Crystal & Space group & Method & Remark & Mean electron mass [electron masses] \\
\hline
KCdSbBr$_{3}$Cl$_{3}$ & P1, triclinic & DFT (LDA) & doubtful: it relaxed to a cell whose proportions differ from the given one's by over 8% & 0.75 \\